Simulation summary

## Si2GeO6 (Cm)
rigid-ion Morse (force field) results
excess enthalpy over a mechanical mixture of C2/m GeO2 and C2/m SiO2: 20.80 meV per atom